First-principles data

antipolar orthorhombic (Pbca) ZrO2 with N on 1.56% of the anion sites and Cl on 1.56% of the anion sites, unstrained Zr<sub>32</sub>O<sub>62</sub>NCl supercell by r2SCAN+rVV10 → effective coordination of Zr atoms 6.8, average bond length of Zr 2.153 angstrom, effective coordination of O atoms 3.4, average bond length of O 2.151 angstrom, effective coordination of N atoms 3.9, average bond length of N 2.106 angstrom
CH3O adsorbed on Mo(110) precovered with 1.1 PhMe per nm², 1.75 nm² surface supercell by optB88-vdW//rev-vdW-DF2 (remark: the same calculation in rev-vdW-DF2 missed its lab check on clean surfaces) → energy of formation from CH<sub>4</sub>(g), H<sub>2</sub>O(g) and H<sub>2</sub>(g) -0.57 eV
In-Ga-Zn oxide (amorphous, 2:1:1 metal atomic ratio), O atom (neighbours In at 2.04 Å (which has 4 O), Zn at 2.07 Å (4 O), In at 2.10 Å (6 O), In at 2.11 Å (6 O)), quenched, defect-free, sample ID 7, 1 eV broadening applied, energy calibrant: measured ZnO peak by r2SCAN with a full core hole (remark: not checked against measurements; a learned potential made the glass) → oxygen K-edge photoabsorption cross section at peak 1 of 3 0.83 Mb, X-ray absorption cross-section σ at the 2nd of 3 O K-edge peaks 0.92 Mb, oxygen K-edge X-ray absorption cross section at peak 3 of 3 0.40 Mb
hydroxylated w-ZnO(10-10), 3.0 OH_t + 3.0 OH_b + 3.0 H<sub>2</sub>O per nm², C atom (in C2H6In; bonded to 3 H and In; one of 2 alike) of the adsorbed product of the step O-H* + InMe3 → O-InMe2* + CH4, surface concentration Γ = 0.75 nm⁻² by r2SCAN ΔSCF on r2SCAN+rVV10 geometries (remark: its lab check passed, but had no case like this; the product may have lower forms) → binding energy E<sub>b</sub> of the carbon 1s level with respect to the vacuum level of the surface without adsorbates (calibrated to one measured line) 288.66 eV
Ni substituting for Si at the Σ5 (310)[001] symmetric tilt grain boundary in fluorite CoSi2, 1.12 solute atoms per nm² by r2SCAN + Landauer transport (remark: this method missed its lab check on pure metals' clean boundaries; a lower structure may exist; may not be converged) → impurity-induced excess boundary resistance (resistance × area) -0.16 fΩ m², Sharvin-corrected specific resistance 2.19 fΩ m², average reflection probability R 63.5 %, Landauer conductance per unit cross-sectional area 0.2902 ×10¹⁵ S/m²
amorphous In-Zn oxide (In:Zn = 1:2), O atom (bonded to 3 In; 3.75 Å from the defect) at interstitial H (charge -1; as a hydroxyl; nearest metals Zn at 2.4 Å, Zn at 2.5 Å, Zn at 2.5 Å, Zn at 2.5 Å and In at 3.1 Å) by r2SCAN (remark: such values missed their lab check; a learned potential made the glass; it may ionize in a larger cell; metals trap two of the electrons, and in HSE06 such forms are almost never as stable as charge +1; includes a lasting rearrangement of the glass) → ¹⁷O QCC (C_Q) 3.30 MHz, quadrupolar asymmetry 0.88
a-Al<sub>2</sub>SiO<sub>5</sub>, one Kr atom, at rest in the lowest-energy site of one cell, centered 2.55 Å from the nearest atom of the pristine glass, shortest contact Kr–O 2.76 Å by r2SCAN+rVV10 (remark: a learned potential made the glass; bonds of the glass change; counted from a lower form of the glass) → Kr Bader charge 0.00 e, maximum displacement magnitude among the glass matrix atoms 1.53 angstrom, distortion energy of the glass matrix 0.30 eV
gaseous AlMe2(PH3), name: dimethyl(phosphine)aluminium by ωB97M-V//ωB97X-D3(BJ) → Al 3p character of the excess-electron orbital in the fragmented anion 34 %, Al 3s character of the excess-electron orbital in the fragmented anion 33 %, C 2p character of the excess-electron orbital in the fragmented anion 10 %, H 1s character of the excess-electron orbital in the fragmented anion 6 %, C 2s character of the excess-electron orbital in the fragmented anion 4 %, contribution from outside the free atoms' occupied shells to the added electron's orbital in the fragmented anion 10 %